First-principles data

Q: What does r2SCAN meta-GGA give for InTaS2 in P63/mmc?
A: The 5s orbital population per In atom (occupied states) is 1.3, the band center ε_5s − EF of occupied In states is -4.70 eV, the 5p orbital population per In atom (occupied states) is 1.6, the 5d orbital population per Ta atom (occupied states) is 4.0, the 3p orbital population per S atom (occupied states) is 4.5 and the band center ε_3p − EF of occupied S states is -3.97 eV.